DFT results

Q: What does r²SCAN give for monoclinic La6BiSbO6 (Cm, no. 8)?
A: The energy of mixing ΔE_mix (reference states: La3BiO3 and La3SbO3, both in space group C2/m) is 0.336 meV per atom.